First-principles data

Within DFT-r2SCAN, Cs$_{2}$Rh$_{2}$SeS$_{3}$ (Cm) is found to have an energy of mixing from CsRhSe2 and CsRhS2 in the R-3m structure of 6.890 meV/atom.
Within DFT-PBEsol, CsRhSeS (R3m) is found to have an energy of mixing from CsRhSe2 and CsRhS2 in the R-3m structure of 5.295 meV/atom.